Computed values

| Compound | System | Functional | Remark | Result |
|---|---|---|---|---|
| Ru(CO)₄(a) → Ru(CO)₃(a) + CO(a) on Ru(0001) precovered with 7.9 × 10¹⁴ NH/cm² | slab cell with a surface area of 1.02 nm² | harmonic transition-state theory on optB88-vdW//rev-vdW-DF2 | the same calculation in rev-vdW-DF2 missed its lab check on clean surfaces' barriers; a ligand is bound by another atom than usual; the layer rearranges into a higher form than its reference, and a lower one may exist; may be too fast, as any rise to the separated fragments isn't counted | log10 of the forward rate constant in s⁻¹ at 200 °C 13.0; log10 of the forward rate constant in s⁻¹ at 300 °C 13.1; log10 of the forward rate constant in s⁻¹ at 400 °C 13.1 |
| loss of one H atom from adsorbed Ir(CH₂CHCH₂)₃ to the Ir(111) surface, leaving Ir(CH₂CHCH₂)₂(CH₂CCH₂)* and H*, at a CH₃C precoverage of 5.0 per nm² | slab cell with a surface area of 1.61 nm² | harmonic transition-state theory on RPBE//rev-vdW-DF2 | the barrier may be too low, as DFT didn't follow the whole path; the reactant is unbound in this method, so this means little | log10 of the forward rate constant in s⁻¹ at 200 °C 8.4; log10 of the forward rate constant in s⁻¹ at 300 °C 9.3; log10 of the forward rate constant in s⁻¹ at 400 °C 9.9 |
| the reaction CHCHCCHCHCHCC* → CHCHCCCHCHCC* + H* on Rh(100) | - | harmonic transition-state theory on optB88-vdW//rev-vdW-DF2 | the same calculation in rev-vdW-DF2 missed its lab check on barriers; a much lower path may exist | log10 of the forward rate constant in s⁻¹ at 200 °C 2.9; log10 of the forward rate constant in s⁻¹ at 300 °C 4.9; log10 of the forward rate constant in s⁻¹ at 400 °C 6.3; log10 of the reverse rate constant in s⁻¹ at 300 °C, per site at unit coverages 4.8 |